{"compound": "Si hop via Si1+–O–Si4+ at the (110) Si/SiO₂ interface (model A, strain ε = +1.7%, across 28, θ_Si–O–Si = 150°)", "method": "r²SCAN (VASP, relaxed, arrangements: 3)", "E_final − E_initial for the jump [eV]": 1.11}